Computed values

| Crystal | Symmetry | Theory | Calculated minimum direct energy gap [eV] |
|---|---|---|---|
| SrLaAgSSe$_2$ | Cmcm | HISS+SOC | 3.024 |
| LiSnN | P63mc | r2SCANh | 2.531 |